First-principles data

Formula, Symmetry, System, Theory, Remark, Result
CsCl-type cobalt monosilicide, -, -, DFT (r2SCAN), -, density of states within about 0.4 eV of the Fermi level 0.501 states/eV per atom; spin polarisation near the Fermi level -63.81 %; largest spin moment on one atom 0.964 μB
tin germanide SnGe7, C2/m, "Tl dopant on a Sn site, 1 out of 4", GFN1-xTB (tight binding), -, density of states within about 0.4 eV of the Fermi level 0.146 states/eV per atom
intermetallic Ru2PtNiAl4, P4/mmm, "Co dopant on a Ni site, 1 out of 4", DFT (PBEsol), -, density of states within about 0.4 eV of the Fermi level 0.374 states/eV per atom; spin polarisation near the Fermi level -2.21 %; net spin moment of the cell 0.309 μB; largest spin moment on one atom 0.237 μB
intermetallic HfTiPd4Al2, P-6m2, "Ge dopant on an Al site, 1 out of 8", DFT (PBEsol), -, density of states within about 0.4 eV of the Fermi level 0.579 states/eV per atom
hafnium manganese germanide Hf2Mn3Ge, R-3m, "neutral Mn vacancy, calculated in a cell of 24 atoms", DFT (r2SCAN), -, density of states within about 0.4 eV of the Fermi level 0.848 states/eV per atom; spin polarisation near the Fermi level -34.73 %; net spin moment of the cell 26.32 μB; largest spin moment on one atom 3.364 μB
Ta4N5, I4/m, -, optB86b-vdW, -, density of states within about 0.4 eV of the Fermi level 0.194 states/eV per atom
AlZnPt2Co2Hf2, P-4m2, -, DFT (PBEsol), -, density of states within about 0.4 eV of the Fermi level 0.602 states/eV per atom; spin polarisation near the Fermi level -10.36 %; largest spin moment on one atom 1.002 μB
Mg6Si2N, Fm-3m, "Co dopant on a Mg site, 1 out of 48", DFT-LDA, -, density of states within about 0.4 eV of the Fermi level 0.376 states/eV per atom; spin polarisation near the Fermi level -1.58 %; net spin moment of the cell 0.689 μB; largest spin moment on one atom 0.547 μB
Sc5SbP3Se, Cm, -, DFT (r2SCAN), -, density of states within about 0.4 eV of the Fermi level 0.230 states/eV per atom; energy of mixing from Sc5Sb4Se and Sc5P4Se in the I4/m structure 43.12 meV/atom
pentatitanium trisilicide (Ti5Si3), P6_3/mcm, "C dopant on a Si site, 1 out of 12", DFT (PBEsol), -, density of states within about 0.4 eV of the Fermi level 0.704 states/eV per atom
strontium iridium gold carbide Sr2IrAuC, P4/mmm, "P dopant on a C site, 1 out of 6", hybrid DFT (HSE06), -, density of states within about 0.4 eV of the Fermi level 0.295 states/eV per atom
Si2CGe, Cmm2, "neutral C vacancy (site 2 of 2), 32-atom cell", DFT (r2SCAN), -, density of states within about 0.4 eV of the Fermi level 0.085 states/eV per atom
lanthanum gold gallium antimonide La2Au4Ga3Sb, P-4m2, "As dopant on a Sb site, 1 out of 4", r2SCAN+D3(BJ), -, density of states within about 0.4 eV of the Fermi level 0.457 states/eV per atom
intermetallic YRh2Pt, C2/m, "neutral Y vacancy (20-fold site), calculated in a cell of 36 atoms", hybrid DFT (HSE06), -, density of states within about 0.4 eV of the Fermi level 0.516 states/eV per atom
zinc molybdenum oxide Zn2Mo3O8, P6_3mc, "Sn dopant on a Zn site (4-fold site), 1 out of 4", DFT (PBEsol), doubtful: this method may have relaxed the cell to another structure than the given one, density of states within about 0.4 eV of the Fermi level 0.211 states/eV per atom
sodium aluminum silicide NaAlSi, P4/nmm, "Zn dopant on a Si site, 1 out of 8", LAK, -, density of states within about 0.4 eV of the Fermi level 0.208 states/eV per atom
WP2, Cmc21, "Bi substituting for W, 1 in 12", DFT (r2SCAN), -, density of states within about 0.4 eV of the Fermi level 0.227 states/eV per atom
intermetallic Ru2PtAl3, Cmmm, "neutral Ru vacancy, calculated in a cell of 24 atoms", vdW-DF2, -, density of states within about 0.4 eV of the Fermi level 0.300 states/eV per atom
YPt5As, P4/mmm, "P substituting for As, 1 in 4", AM05, -, density of states within about 0.4 eV of the Fermi level 0.266 states/eV per atom
Nb3B2, P4/mbm, "S substituting for B, 1 in 12", DFT (PBEsol), -, density of states within about 0.4 eV of the Fermi level 0.307 states/eV per atom
intermetallic Ba2Pd4AuSn3, P-4m2, "Si dopant on a Sn site (5-fold site), Si doping level: 16.7%", HISS, -, density of states within about 0.4 eV of the Fermi level 0.379 states/eV per atom
TiHf5C3N3, P3m1, "Si dopant on a C site (site 1 of 3), 1 out of 9", optPBE-vdW, -, density of states within about 0.4 eV of the Fermi level 0.268 states/eV per atom
intermetallic Zr3Nb2Sn3, P6_3/mcm, "neutral Sn self-interstitial, calculated in a cell of 32 atoms", TM, -, density of states within about 0.4 eV of the Fermi level 0.575 states/eV per atom
intermetallic LaY3Ag2, P4/mmm, -, SOGGA, -, density of states within about 0.4 eV of the Fermi level 1.088 states/eV per atom
Co3Si2, P-3m1, "Al substituting for Si, 1 in 12", DFT (PBEsol), -, density of states within about 0.4 eV of the Fermi level 0.601 states/eV per atom
zirconium zinc gallium carbide Zr4ZnGaC2, P-6m2, -, DFT (PBEsol), -, density of states within about 0.4 eV of the Fermi level 0.585 states/eV per atom
Al2In2N3P, Pm, -, DFT (PBEsol), -, density of states within about 0.4 eV of the Fermi level 0.062 states/eV per atom
intermetallic Pd12Ag3Cu, P4/mmm, -, BEEF-vdW, -, density of states within about 0.4 eV of the Fermi level 0.965 states/eV per atom
lanthanum nickel antimonide La4Ni3Sb8, Fmm2, "Pb dopant on a Sb site (site 3 of 3), 1 out of 16", rev-vdW-DF2, -, density of states within about 0.4 eV of the Fermi level 0.583 states/eV per atom
magnesium nickel boride MgNi3B, Pm-3m, "neutral Ni antisite on the Mg site, calculated in a cell of 35 atoms", AM05, "doubtful: the average over energy may be far from the value at the Fermi level itself, and can even change the other way", density of states within about 0.4 eV of the Fermi level 0.658 states/eV per atom
intermetallic Pd4Sn, Fdd2, "neutral Pd antisite on the Sn site, calculated in a cell of 30 atoms", SG4, -, density of states within about 0.4 eV of the Fermi level 0.864 states/eV per atom
yttrium ruthenium antimonide Y6RuSb2, P-62m, "neutral Ru self-interstitial, calculated in a cell of 27 atoms", DFT (r2SCAN), -, density of states within about 0.4 eV of the Fermi level 0.790 states/eV per atom